Simulation summary

Ga4Al2P3As3 (P-4m2, tetragonal) by LDA -> cell volume per atom 21.0 Å^3/atom